{"formula": "trigonal Te", "case": "Al interstitial", "xc": "DD-RSH-CAM", "Al–Te nearest-neighbour bond length for charge -1 [angstrom]": 2.57}